DFT (PBEsol) predicts that tetragonal ordered MgSe0.5Te0.5 [I-42d, tetragonal] (at a pressure of 4.5 GPa) has a lowest zone-center optical phonon frequency (negative if imaginary) of 40.46 1/cm, a mean phonon thermal conductivity κph at a temperature of 300 K of 2.443 W/(m K), a phonon thermal conductivity perpendicular to the c-axis at 300 K of 2.489 W/(m K), a lattice thermal conductivity κL along c at 300 K of 2.352 W/(m K) and a κl,avg (300 K, no isotope scattering) of 2.482 W/(m K).